{"compound": "Pb8TeSSe6", "space_group": "P2/m", "method": "GGA-PBE", "ΔE_mix vs. R-3m Pb4SSe3 and R-3m Pb4TeSe3 [meV/atom]": 7.567}